We ran r2SCAN meta-GGA on the (10-13) surface of Nb2Co3Al in P63/mmc and found that its E_surf is 2.52 J/m2.